{"formula": "Li11 Nb12 O36", "sg": "P1", "xc": "r²SCAN", "crystal density [g/cm^3]": 4.60, "ΔE vs. competing phases [meV per atom]": 29, "atomisation energy per atom [eV per atom]": 6.09}